Calculated properties

When a (11-20)-oriented rhombohedral NaCrSe2 surface (space group R3m) (3.7 Å thick) is calculated with DFT-PBEsol (remark: doubtful), the work function is 4.1 eV. We ran DFT-HSE06 on a (110)-oriented monoclinic Rb3As2 surface (space group C2/c) (18.9 Å thick) and found that its work function is 1.9 eV. When a (100)-oriented orthorhombic Sc3Pt2Al surface (space group Immm) (3.5 Å thick) is calculated with DFT (LDA), the work function is 3.2 eV. We ran DFT-PBEsol on a (11-20)-oriented hexagonal Hf2AsP surface (space group P63/mmc) (9.2 Å thick) and found that its work function is 4.0 eV.